HSE predicts that C on Si's site near the interface of nitrided SiO2 on the polar faces of 4H-SiC (0.7 Å into the 4H-SiC from interface 1, the Si face, (0001), of 4H-SiC against nitrided SiO2, at a site bonded to 3 C + 1 N) (remark: one site in one model; one charge is only metastable; this method missed its lab check) has a vertical +2 → +1 trap level referenced to the VBM of 4H-SiC of 0.00 eV, a structural relaxation energy after vertical charging, q = +2 to q = +1 of 0.45 eV and a ΔQ = (Σ m_i ΔR_i²)^½ between charge states +2 and +1 of 1.0 amu^½ Å.